{"compound": "beta-Ga₂O₃", "space_group": "C2/m", "system": "oxygen divacancy, charge +1, spin 1/2, on the O site with 3 Ga at a mean 1.91 Å and the O site with 3 Ga at a mean 1.87 Å, about C1 symmetry, nucleus: Ga with 5 O at 1.91 to 2.04 Å, 3.34 Å from the atom with the most spin", "method": "HSE06", "remark": "this charge is never the stable one; the isotropic part lacks core polarization", "isotropic hyperfine parameter a(⁶⁹Ga) [MHz]": 236, "axial hyperfine coupling constant b of ⁶⁹Ga (with A∥ = a + 2b) [MHz]": 13.6}
{"compound": "reaction Mo((CH3)3CN)2Cl2(g) + 2 Al(CH3)3(g) → Mo(s) + 2 Al(CH3)2Cl(g) + 2 CH3C(CH2)CH3(g) + 1/2 HCN(g) + 3/4 H2(g) + 3/4 N2(g) + 3/2 CH4(g)", "method": "rev-vdW-DF2", "remark": "this method missed its lab check, putting depositions too far uphill", "reaction energy from total electronic energies [eV]": 0.40, "ΔG_rxn (200 °C, each gas at 1 bar) [eV]": -3.02, "ΔG_rxn (300 °C, each gas at 1 bar) [eV]": -3.65, "ΔG_rxn (400 °C, each gas at 1 bar) [eV]": -4.28}
{"compound": "a-InGaZnO (In:Ga:Zn = 1:2:1)", "system": "O atom (bonded to 1 In, 2 Ga and 1 Zn at 1.88 to 2.22 Å), defect-free, melt-quenched sample 8", "method": "r2SCAN", "remark": "such values missed their lab check; a learned potential made the glass", "C_Q (e²qQ/h) of ¹⁷O [MHz]": 2.26, "η (EFG)": 0.23}
{"compound": "hydroxylated monoclinic HfO₂(1̄11) surface (2.3 terminal OH/nm², 2.3 bridging OH/nm²)", "system": "O atom (bonded to S; accepting an H bond from O) of intact adsorbed SOCl2, 0.76 nm⁻² coverage", "method": "HSE06 ΔSCF on r²SCAN+rVV10 geometries", "remark": "not checked against measurements; partly dissociated, with a bond stretched by over 18%; at best metastable, as a reacted form is lower", "O 1s binding energy shift relative to O bonded to S in gas-phase SOCl₂ [eV]": -2.29}